We ran r2SCAN meta-GGA on Hf2In4Ga [P4/mbm, tetragonal] and found that its calculated density is 9.46 g/cm³, its E_compound − E_competing phases is 13 meV/atom, its cohesive energy is 3.88 eV per atom and its Fermi-level density of states is 0.39 per eV per atom. When Nd11Ir4Tl9 [Cmmm, orthorhombic] is calculated with r2SCAN meta-GGA, the calculated density is 10.82 g/cm³, the E_compound − E_competing phases is -32 meV/atom and the Fermi-level density of states is 0.60 per eV per atom. We ran r2SCAN meta-GGA on orthorhombic magnesium metasilicate perovskite and found that its calculated density is 4.10 g/cm³, its E_compound − E_competing phases is 201 meV/atom and its cohesive energy is 5.85 eV per atom. Measurements on it find a density of 4.108 g/cm³ (orthorhombic perovskite). We ran r²SCAN+rVV10 on La3BiSe6 [Pnnm] and found that its calculated density is 6.52 g/cm³, its E_compound − E_competing phases is 7 meV/atom and its cohesive energy is 5.01 eV per atom. When Ni12SiAs3 [P4/mmm, tetragonal] is calculated with r2SCAN meta-GGA, the calculated density is 9.03 g/cm³, the E_compound − E_competing phases is 58 meV/atom, the cohesive energy is 4.51 eV per atom and the Fermi-level density of states is 0.74 per eV per atom. When TbMgGa [P-62m, hexagonal] is calculated with r²SCAN+rVV10, the calculated density is 6.28 g/cm³, the E_compound − E_competing phases is -55 meV/atom and the Fermi-level density of states is 0.11 per eV per atom. We ran r²SCAN+rVV10 on BaGaAlTe4 [P4/nbm, tetragonal] and found that its calculated density is 5.03 g/cm³, its E_compound − E_competing phases is 3 meV/atom and its cohesive energy is 3.69 eV per atom. When Ca5Ga2As6 [Pbam, orthorhombic] is calculated with r2SCAN meta-GGA, the calculated density is 4.22 g/cm³, the E_compound − E_competing phases is -16 meV/atom and the cohesive energy is 3.69 eV per atom. In experiments on Ca5Ga2As6 (Pbam), the density is 4.218 g/cm³ (orthorhombic, X-ray density). When ReP3 [Pnma, orthorhombic] is calculated with r²SCAN+rVV10, the calculated density is 7.52 g/cm³, the E_compound − E_competing phases is 11 meV/atom and the cohesive energy is 5.04 eV per atom. As measured, ReP3 (phase not stated) has a density of 7.3 g/cm³ (pycnometer). We ran r²SCAN+rVV10 on KFeAs2O7 [P-1, triclinic] and found that its calculated density is 3.88 g/cm³, its E_compound − E_competing phases is -19 meV/atom and its cohesive energy is 4.53 eV per atom. Experiment gives KFeAs2O7 (P-1) a density of 3.799 g/cm³ (single crystal, calculated from X-ray cell, X-ray diffraction). When Ti3GeO8 [Cmmm, orthorhombic] is calculated with r²SCAN+rVV10, the calculated density is 4.73 g/cm³, the E_compound − E_competing phases is 29 meV/atom and the cohesive energy is 6.45 eV per atom. When Ti2VO5 [Cmcm] is calculated with r²SCAN+U, the calculated density is 4.06 g/cm³, the E_compound − E_competing phases is 35 meV/atom and the Fermi-level density of states is 0.18 per eV per atom. We ran r²SCAN+rVV10 on Na2AgIn3 [Cm, monoclinic] and found that its calculated density is 5.47 g/cm³, its E_compound − E_competing phases is 44 meV/atom, its cohesive energy is 2.39 eV per atom and its Fermi-level density of states is 0.30 per eV per atom. When Sc3CO2 [C2/m] is calculated with r2SCAN meta-GGA, the calculated density is 4.28 g/cm³, the E_compound − E_competing phases is -45 meV/atom, the cohesive energy is 6.79 eV per atom and the Fermi-level density of states is 0.22 per eV per atom. When GaSiO3 [P-31m, trigonal] is calculated with r2SCAN meta-GGA, the calculated density is 4.24 g/cm³, the E_compound − E_competing phases is 59 meV/atom and the cohesive energy is 5.67 eV per atom. When BeHfTe [Cmcm, orthorhombic] is calculated with r²SCAN+rVV10, the calculated density is 8.72 g/cm³, the E_compound − E_competing phases is -39 meV/atom, the cohesive energy is 5.02 eV per atom and the Fermi-level density of states is 0.21 per eV per atom. We ran MS2 on Mg32Pt16AlSn15 [Fmm2, orthorhombic] and found that its calculated density is 7.64 g/cm³ and its Fermi-level density of states is 0.19 per eV per atom. When MgZrN2 [R-3m] is calculated with r2SCAN meta-GGA, the calculated density is 5.20 g/cm³, the E_compound − E_competing phases is 11 meV/atom and the cohesive energy is 5.84 eV per atom. When NiGaAlO4 [Imma, orthorhombic] is calculated with r2SCAN meta-GGA, the calculated density is 5.41 g/cm³, the E_compound − E_competing phases is -11 meV/atom and the cohesive energy is 5.50 eV per atom. When Ru2SeS3 [P2_1, monoclinic] is calculated with r2SCAN meta-GGA, the calculated density is 6.69 g/cm³, the E_compound − E_competing phases is 25 meV/atom and the cohesive energy is 4.63 eV per atom. We ran rev-vdW-DF2 on titanium triselenide [P2_1/m, monoclinic] and found that its calculated density is 5.55 g/cm³, its E_compound − E_competing phases is 8 meV/atom and its Fermi-level density of states is 0.25 per eV per atom. We ran r2SCAN meta-GGA on Lu2CdO4 [Fd-3m, cubic] and found that its calculated density is 8.54 g/cm³, its E_compound − E_competing phases is 52 meV/atom and its cohesive energy is 6.08 eV per atom. When Ca3CoScO6 [R-3c, rhombohedral] is calculated with r2SCAN meta-GGA, the calculated density is 4.20 g/cm³, the E_compound − E_competing phases is -13 meV/atom and the cohesive energy is 5.89 eV per atom. We ran r2SCAN meta-GGA on Gd16Bi15SbO48 [R3] and found that its calculated density is 8.54 g/cm³ and its cohesive energy is 5.42 eV per atom. We ran r2SCAN meta-GGA on spinel ZnSc2S4 and found that its calculated density is 3.26 g/cm³, its E_compound − E_competing phases is 3 meV/atom and its cohesive energy is 4.90 eV per atom. We ran r²SCAN+rVV10 on Ge3VS8F48 [P-1, triclinic] and found that its calculated density is 2.85 g/cm³, its E_compound − E_competing phases is 7 meV/atom and its cohesive energy is 3.54 eV per atom. When Zr2NbSi2 [P4/mbm, tetragonal] is calculated with r2SCAN meta-GGA, the calculated density is 6.20 g/cm³, the E_compound − E_competing phases is -12 meV/atom, the cohesive energy is 6.33 eV per atom and the Fermi-level density of states is 0.36 per eV per atom. When CuIn3Sb2Te2 [Cmm2, orthorhombic] is calculated with r²SCAN+rVV10, the calculated density is 5.82 g/cm³, the E_compound − E_competing phases is 26 meV/atom and the cohesive energy is 3.06 eV per atom. We ran r2SCAN meta-GGA on Ba2Sr2As2O [I4/mmm] and found that its calculated density is 4.92 g/cm³, its E_compound − E_competing phases is -59 meV/atom and its cohesive energy is 4.20 eV per atom. When Pb16CrZr15O48 [P1] is calculated with r2SCAN meta-GGA, the calculated density is 7.94 g/cm³, the E_compound − E_competing phases is 44 meV/atom and the cohesive energy is 6.02 eV per atom. We ran r2SCAN meta-GGA on NbVO5 [Pnma, orthorhombic] and found that its calculated density is 3.22 g/cm³, its E_compound − E_competing phases is -36 meV/atom and its cohesive energy is 6.33 eV per atom. We ran r2SCAN meta-GGA on Pd4AlSi [Pmc2_1, orthorhombic] and found that its calculated density is 9.30 g/cm³, its E_compound − E_competing phases is 1 meV/atom, its cohesive energy is 4.87 eV per atom and its Fermi-level density of states is 0.21 per eV per atom.